RPBE on rescaled r2SCAN geometries gives Cl at an interstitial site (Cl_i) in molybdenum (space group Im-3m) (P_HCl = P_H2 = 1 bar, solid solution only, compounds not considered) (remark: not checked against measurements) a log10 of the solubility in Cl atoms per host atom (100 °C) of -102.1, a log10 of the solubility in Cl atoms per host atom (400 °C) of -58.7 and a log10 of the solubility in Cl atoms per host atom (800 °C) of -38.5.

transition-state theory on r2SCAN+rVV10 (no better than guessing on published processes) gives the initial uptake of bis(ethylcyclopentadienyl)ruthenium after the inhibitor (dimethylamino)trimethylsilane (100 Pa; a full layer wherever it stays) on bare Ru(0001) against SiOCH (modelled by methylated amorphous SiO2 with 2.8 Si-CH3 and 1.4 OH per nm²) (precursor pressure of 10 Pa) (remark: this method missed its lab check on sticking probabilities; first steps on ideal surfaces, not a film's selectivity; one patch of a glass that a learned potential made; the slab may have a lower form; this approach missed its lab check on selectivity; uptake on Ru(0001) is rough) a log10 of the uptake rate on Ru(0001) over that on SiOCH (150 °C) of 23.7, a log10 of the uptake rate on Ru(0001) over that on SiOCH (250 °C) of 17.9 and a log10 of the uptake rate on Ru(0001) over that on SiOCH (350 °C) of 14.2.

DFT-r2SCAN gives a single CuInP2S6-type layer of CuInP2S6 (in a form with the mobile ion in the middle plane, moved towards the phosphorus, on the polar form's lattice) (remark: not checked against measurements) an energy relative to the polar form of 298.62 meV per 10-atom cell.

PBEsol on HSE06 geometries gives a Cr dopant on a Si site (Cr_Si) in β-silicon nitride (net charge -1, electron spin 3/2, roughly Cs local symmetry) a net spin on all the Cr atoms of 2.56 electrons, a net spin on all the N atoms of 0.28 electrons and a net spin on all the Si atoms of 0.15 electrons.

DFT-PBEsol gives the band of the antisymmetric C-H stretch of CH3 bonded to Si (6 modes per cell) at the reacting site after the step SiMe3(NMe2) → SiMe3* + NMe2* on bare monoclinic HfO2(-111) (1.3 nm² cell) (remark: not checked against measurements; the product may have lower forms) an infrared intensity (per cell, field normal to the surface) of 11 km/mol.

r2SCAN+rVV10 predicts that wurtzite AlN with Gd on 16.7% of the cation sites ((0001) film at -2% biaxial strain, one quasi-random Al40Gd8N48 cell, lowest unconstrained path found for polarization reversal in 48 formula units) (remark: 4f levels left out) has a volume per cation site (at the transition state) of 22.87 Å³, a c/a ratio (at the transition state) of 1.669 and a theoretical band gap (at the transition state) of 3.12 eV.

transition-state theory on optB88-vdW//r2SCAN+rVV10 predicts that the reaction [C4H9S]* + Hf(NO3)4 → NO3* + [C4H9S]Hf(NO3)3 at a full inhibitor layer of butanethiol (bound by BuSH → C4H9S* + ½ H2; 6.1 per nm²) on clean Cu(111) surface (A = 1.48 nm², P = 10 Pa) (remark: not checked against measurements; a surface atom is drawn up, over an unknown barrier; an inhibitor lifts off the surface, over an unknown barrier; from a constrained structure, not a true saddle; includes a rearrangement of the surface; the final products' energy is unknown; the top may be a constrained point on the way into the layer; with estimated vibrations) has a log10 of the net rate per site in s⁻¹, ignoring competing reactions (150 °C) of -20.7, a log10 of the net rate per site in s⁻¹, ignoring competing reactions (250 °C) of -16.9 and a log10 of the net rate per site in s⁻¹, ignoring competing reactions (350 °C) of -14.3.

DFT (LDA) predicts that the NbOI2-type phase of monolayer NbOI2 (at +2% strain along the metal-oxygen chain axis with the other axis held, relaxed from a polar start) (remark: not checked against measurements) has a valence band maximum relative to the vacuum above of -5.417 eV and a conduction band minimum relative to the vacuum above of -4.651 eV.

r2SCAN with semicore states predicts that an O atom (bonded to 2 In, 1 Ga and 1 Zn at 1.82 to 2.54 Å) in amorphous InGaZnO4 of low density (4.75 g/cm³) (defect-free, quenched sample 4) (remark: such values missed their lab check; a learned potential made the glass) has a quadrupole coupling C_Q of ¹⁷O of 4.36 MHz.

DFT-HSE06 predicts that trivalent Si center back-bonded to two Si atoms and one O atom near the Si(001)/HfSiO4 interface (0.7 Å into the Si from interface 1, the upper (001) face of Si against HfSiO4, Fermi level at the VBM of Si, against H2 molecules) (remark: one site in one model; not checked against measurements) has a formation energy from the H-passivated site (charge +1) of 0.91 eV, a formation energy from the H-passivated site (charge 0) of 1.28 eV and a formation energy from the H-passivated site (charge -1) of 2.34 eV.

ωB97X-D3(BJ) gives gaseous SiH2MeCl (name: chloro(methyl)silane) a Si-H distance (center to ligand) of 1.480 Å, a Si-C distance of 1.858 Å, a Si-Cl distance of 2.062 Å, a C-Si-Cl angle of 109 degrees, a C-Si-H angle of 112 degrees and a Cl-Si-H angle of 107 degrees.

scalar-relativistic LDA gives an isolated Rb⁰–Zr⁰ atom pair (collision: head-on, energy: CM frame, electronic state: lowest found) (remark: not checked against measurements) a distance of closest approach (at 1 eV) of 2.190 Å, a distance of closest approach (at 3 eV) of 2.009 Å, a distance of closest approach (at 10 eV) of 1.751 Å, a distance of closest approach (at 30 eV) of 1.481 Å, a distance of closest approach (at 100 eV) of 1.172 Å and a distance of closest approach (at 300 eV) of 0.900 Å.

DFT-r2SCAN predicts that the Li adatom on Al/Li-terminated L12 Al3Li(110) (top atoms shifted to the lowest form found in the cut's own cell) (remark: not checked against measurements; this form of the face wouldn't be stable in equilibrium) has a Vineyard attempt frequency (along [001]) of 10 THz and a magnitude of the saddle's imaginary frequency (along [001]) of 2.7 THz.

r2SCAN+rVV10//rev-vdW-DF2 gives RuCl3 adsorbed on Ru(0001) (remark: the same calculation in rev-vdW-DF2 missed its lab check on binding energies; some starts fell apart, so it may be short-lived) a harmonic free energy of adsorption at 10 Pa (200 °C) of -3.85 eV, a harmonic free energy of adsorption at 10 Pa (300 °C) of -3.57 eV and a harmonic free energy of adsorption at 10 Pa (400 °C) of -3.29 eV.

DD-RSH-CAM predicts that Fe on Ge's site in α-GeTe (space group R3m) (remark: this method missed its lab check) has an only stable charge of 0.00 e.

r2SCAN+rVV10//rev-vdW-DF2 gives the reaction CO* → C* + O* on Al-terminated Al3Ta(110) (remark: not checked against measurements) a reaction energy (each species adsorbed separately) of -0.87 eV.